Computed values

Formula; Symmetry; Case; Theory; Theoretical VBM–CBM gap [eV]
AlIn₅As₆; P31m, No. 157; using the AlIn₅Sb₆ cell parameters; HLE16; 0.00